Calculated properties

H-covered (0001) surface of GaN, reaction GaCH3(g) + H* → GaH(CH3)* (insertion in a surface bond) at a surface Ga atom, fractional H surface coverage 0.75, slab supercell with 1.05 nm² surface area per side by r2SCAN+rVV10 -> q_B(reacting H, TS) -0.34 e
Ti-site-substituted SrTiO₃ in the perovskite structure (1 Hf per 4 f.u.), coherent (110) film on SrRuO₃, SG P1, axes a_pc ≤ b_pc, monodomain, 0 K, const. strain by GGA-PBEsol (remark: the same calculation in r2SCAN+rVV10 missed its lab check; a very soft mode makes the permittivity uncertain normal to the film; for one orientation of the dopants; the cell is polar, so this may be a frozen ferroelectric's response; omits the quantum motion that keeps real SrTiO3 non-polar) -> mean static dielectric constant ε_0 92.8, static dielectric constant ε_s normal to the film plane 123, zero-frequency relative permittivity along a 93.4, zero-frequency dielectric constant for E ∥ b 113, total (ionic + electronic) dielectric constant in the c direction 71.7